Calculated properties

Within r²SCAN+rVV10, H2S adsorbed on the fluorinated m-HfO2(-111) surface with a surface F density of 18.3 nm⁻² (molecular adsorbate, areal density 0.76 nm⁻²) (remark: the surface is metastable, as it has a lower form; a bond of the surface opens) is found to have a shortest bond from adsorbate S to surface Hf of 2.94 Å and a largest change in S-H bond length on adsorption of 0.006 Å.